Simulation summary

Lu2O2Sb (space group I4/mmm, No. 139), in the unit cell of La2SbO2
functional: DFT-PBEsol
ρλ along the c-axis: 17170 10⁻¹⁶ Ω m²

Ag3BaGa (space group I4mm, No. 107)
functional: OFR2
ΔE_f: -0.23 eV atom⁻¹

ordered In0.25Al0.75Sb (space group Pmm2, No. 25)
functional: r²SCAN+D3(BJ)-ATM
lowest ω_opt(Γ) (< 0 if imaginary): 47.86 1/cm
average electronic part of the relative permittivity: 10.99
n_∞ (orientational average): 3.315

SrSnN2 (space group I-42d)
functional: DD-PBE0
theoretical band gap: 2.40 eV

CN3Zr4 (space group Pm, No. 6)
functional: MACE-MPA-0 (machine-learned potential)
bulk modulus K: 200 GPa

Rb2MgCl4 (space group I4/mmm)
functional: DFT (LDA)
average volume per atom: 27.2 Å³ per atom

LiP3Si2 (space group Imm2, No. 44), shear strain of +0.75% between the [001] and [100] directions
functional: DFT-PBEsol
energy difference ΔE with respect to the unstrained lattice: 0.074 meV/atom
shear stress τ: 0.221 GPa

HfNb8 (space group I4/mmm, No. 139)
functional: DFT-PBEsol
bulk modulus K: 168 GPa

L12 CrPd3
functional: PET-OMat-S (machine-learned potential)
average volume per atom: 14.8 Å³ per atom

F2Lu2OSe (space group R-3m, No. 166)
functional: DFT-PBEsol
ΔE_f: -3.30 eV atom⁻¹

ScAlN2 (space group Cm), on the lattice of ScGaN2
functional: PET-MAD-S 1.6 (machine-learned potential)
remark: without LO-TO splitting
top zone-centre optical mode: 715 1/cm

Cu3Rh2 (space group R-3m, No. 166), (0001) in-plane biaxial strain of +1.5%
functional: DFT-PBEsol
N(E) within ~0.2 eV of E_F: 0.893 states/eV per atom
energy difference ΔE with respect to the unstrained lattice: 7.036 meV/atom
mean in-plane stress (negative in compression): 5.655 GPa